NiAgCu2 (I-4m2, #119), (100) slab, 3.7 Å film by GGA-PBEsol -> surface energy per unit area 1.62 J/m²